{"formula": "Y6Pt13Al4", "sg": "Im-3m", "xc": "r²SCAN", "rms atomic displacement of yttrium per Cartesian direction at 0 K [Å]": 0.039, "rms atomic displacement of platinum per Cartesian direction at 0 K [Å]": 0.031, "rms atomic displacement of aluminum per Cartesian direction at 0 K [Å]": 0.050}
{"formula": "YPd2O4", "sg": "I41/a", "xc": "r²SCAN", "rms atomic displacement of yttrium per Cartesian direction at 0 K [Å]": 0.036, "rms atomic displacement of palladium per Cartesian direction at 0 K [Å]": 0.032, "rms atomic displacement of oxygen per Cartesian direction at 0 K [Å]": 0.052}
{"formula": "Ba2VS3F2", "sg": "Pnma", "xc": "r²SCAN", "rms atomic displacement of barium per Cartesian direction at 0 K [Å]": 0.039, "rms atomic displacement of vanadium per Cartesian direction at 0 K [Å]": 0.046, "rms atomic displacement of sulfur per Cartesian direction at 0 K [Å]": 0.058, "rms atomic displacement of fluorine per Cartesian direction at 0 K [Å]": 0.066}
{"formula": "SrSnS2", "sg": "P21/c", "xc": "r2SCAN+rVV10", "rms atomic displacement of strontium per Cartesian direction at 0 K [Å]": 0.046, "rms atomic displacement of tin per Cartesian direction at 0 K [Å]": 0.043, "rms atomic displacement of sulfur per Cartesian direction at 0 K [Å]": 0.055}
{"formula": "InGaIrO6", "sg": "P-31c", "xc": "r²SCAN", "rms atomic displacement of indium per Cartesian direction at 0 K [Å]": 0.033, "rms atomic displacement of gallium per Cartesian direction at 0 K [Å]": 0.037, "rms atomic displacement of iridium per Cartesian direction at 0 K [Å]": 0.025, "rms atomic displacement of oxygen per Cartesian direction at 0 K [Å]": 0.053}
{"formula": "Sr3CaCoO6", "sg": "R-3c", "xc": "r2SCAN+U", "rms atomic displacement of strontium per Cartesian direction at 0 K [Å]": 0.038, "rms atomic displacement of calcium per Cartesian direction at 0 K [Å]": 0.043, "rms atomic displacement of cobalt per Cartesian direction at 0 K [Å]": 0.034, "rms atomic displacement of oxygen per Cartesian direction at 0 K [Å]": 0.056}
{"formula": "TlMnF3", "sg": "Pm-3m", "xc": "r2SCAN+U", "rms atomic displacement of thallium per Cartesian direction at 0 K [Å]": 0.045, "rms atomic displacement of manganese per Cartesian direction at 0 K [Å]": 0.043, "rms atomic displacement of fluorine per Cartesian direction at 0 K [Å]": 0.076}
{"formula": "half-Heusler MgAuSn", "sg": "F-43m", "xc": "r²SCAN", "rms atomic displacement of magnesium per Cartesian direction at 0 K [Å]": 0.061, "rms atomic displacement of gold per Cartesian direction at 0 K [Å]": 0.035, "rms atomic displacement of tin per Cartesian direction at 0 K [Å]": 0.037}
{"formula": "CuZnRhF6", "sg": "P42nm", "xc": "r²SCAN", "rms atomic displacement of copper per Cartesian direction at 0 K [Å]": 0.047, "rms atomic displacement of zinc per Cartesian direction at 0 K [Å]": 0.043, "rms atomic displacement of rhodium per Cartesian direction at 0 K [Å]": 0.034, "rms atomic displacement of fluorine per Cartesian direction at 0 K [Å]": 0.065}
{"formula": "Na4(AsO4)(OH)", "sg": "Pnma", "xc": "r²SCAN", "rms atomic displacement of sodium per Cartesian direction at 0 K [Å]": 0.069, "rms atomic displacement of hydrogen per Cartesian direction at 0 K [Å]": 0.151, "rms atomic displacement of arsenic per Cartesian direction at 0 K [Å]": 0.039, "rms atomic displacement of oxygen per Cartesian direction at 0 K [Å]": 0.067}
{"formula": "gray As", "sg": "R-3m", "xc": "r2SCAN+rVV10", "rms atomic displacement of arsenic per Cartesian direction at 0 K [Å]": 0.044}
{"formula": "Li3Gd(BO3)2", "sg": "P21/c", "xc": "r²SCAN", "rms atomic displacement of lithium per Cartesian direction at 0 K [Å]": 0.081, "rms atomic displacement of gadolinium per Cartesian direction at 0 K [Å]": 0.031, "rms atomic displacement of boron per Cartesian direction at 0 K [Å]": 0.053, "rms atomic displacement of oxygen per Cartesian direction at 0 K [Å]": 0.058}